We ran PET-OMat-S (machine-learned potential) on Mn<sub>2</sub>TiS<sub>4</sub> (space group Cm, monoclinic) (remark: without LO-TO splitting) and found that its top zone-centre optical mode is 393 1/cm.